According to HSE06, SrFeRhO6 in P312 has a largest unsigned sphere-projected magnetic moment among iron sites of 2.69 μ_B, a largest unsigned sphere-projected magnetic moment among rhodium sites of 0.96 μ_B and a largest unsigned sphere-projected magnetic moment among oxygen sites of 0.11 μ_B.

According to r2SCAN, GaCo4Sr2Si3 in P4mm has a plasma frequency of 3.17 eV, a √⟨v_F²⟩ of 4.20 ×10⁵ m/s, a product of electrical resistivity ρ and carrier mean free path λ of 21.9 ×10⁻¹⁶ Ω m², a ħω_p,min of 3.01 eV, a maximum plasma frequency of 3.48 eV and a resistivity–mean free path product along the best axis of 20.5 ×10⁻¹⁶ Ω m².

At the r2SCAN level, Zn2Rh2Ge in P4/mbm shows a reflectivity (450 nm) of 44 %, a reflectivity (550 nm) of 45 %, a reflectivity (633 nm) of 50 % and a reflectivity (650 nm) of 51 %.

At the r2SCAN level, Mg2ZrPd2 in Cmmm shows a DOS at the Fermi level of 0.68 per eV per atom.

According to r2SCAN, Cr2Ag2GeS6 in C2/m has a mean atoms-in-molecules (AIM) charge on Ag of 0.41 e, a mean atoms-in-molecules (AIM) charge on Cr of 1.42 e, a mean atoms-in-molecules (AIM) charge on Ge of 1.45 e and a mean atoms-in-molecules (AIM) charge on S of -0.85 e.

At the r2SCAN level, YCoAl in P-62m shows a shortest Co–Al distance of 2.52 Å and a shortest Y–Co distance of 2.86 Å.

According to r²SCAN+rVV10, Hg3RbBr7 in C2/m has an elastic shear modulus of 7.2 GPa, a Young's modulus E of 18.5 GPa, a ν of 0.29, a calculated density of 5.93 g/cm3, a bulk modulus (K) of 13.8 GPa and a universal elastic anisotropy index of 1.1.

According to r²SCAN+rVV10, In2LaTlCl6 in R3 has a principal EFG component Vzz at the Tl site of 2.99 ×10²¹ V/m², an asymmetry parameter of the electric field gradient at Tl of 0.00, a principal EFG component Vzz at the La site of 5.81 ×10²¹ V/m², an asymmetry parameter of the electric field gradient at La of 0.00, an absolute value of eQV_zz/h at the lanthanum nucleus of 29.0 MHz and a highest ν_NQR(La) of 6.20 MHz.

According to r²SCAN+rVV10, TaTi2S6 in P-31m has an unscreened Drude plasma energy of 2.89 eV, a minimum unscreened plasma energy over polarizations of 1.16 eV, a ħω of the lowest plasmon of 0.76 eV, a spectral width of the transmission window above the plasmon of 0.00 eV, a solar absorptance αs (opaque) of 63 % and a daylight transmittance of a 10 nm film of 39 %.

At the r2SCAN level, Ca2Si3 in Cmcm shows an average atomic basin volume of calcium from Bader analysis of 14.6 Å³ and an average atomic basin volume of silicon from Bader analysis of 26.6 Å³.

According to r²SCAN+rVV10, Th6MnCl15 in Im-3m has a heat of formation of -2.18 eV/atom.

According to r2SCAN, AlPt8 in I4/mmm has a Pt 5d partial density of states at the Fermi level per eV per Pt atom of 0.98 and an Al 3p partial density of states at the Fermi level per eV per Al atom of 0.11.

According to HSE06, SnBiTlS3 in P21/m has a calculated energy band gap of 1.19 eV.

According to r²SCAN+rVV10, C11H11N3S2 in P-1 has a 3p-projected electron count per S site in the occupied bands of 4.0 and a centre of gravity of the occupied S 3p states with respect to the top of the valence band of -2.57 eV.

According to r2SCAN, PdRh3Sc4 in R-3m has a Sc 3d partial density of states at the Fermi level per eV per Sc atom of 0.44, a Rh 4d partial density of states at the Fermi level per eV per Rh atom of 0.41 and a Pd 4d partial density of states at the Fermi level per eV per Pd atom of 0.38.

At the r²SCAN+U level, BiFePaO5 in C2/c shows an energy separation to the next valence band of the same spin of 0.48 eV.